DFT results

optB88-vdW//rev-vdW-DF2 gives Ru(CH2CHCH2)* + O* -> Ru* + CH2CHCH2O* on ruthenium(0001) (remark: this method puts whole depositions too far uphill) a reaction energy (each species adsorbed separately) of 1.00 eV.